When interstitial Ir in monoclinic HfO2 [P21/c] (net spin 1 μB at charge 0 and 0 μB at charge -1, in a metastable form at charge 0) is calculated with DD-r2SCAN (remark: one charge is never the lowest (negative U); the host also self-traps holes; such values missed their lab check), the FWHM at 0 K of the luminescence from hole capture by a centre of charge -1 is 0.50 eV.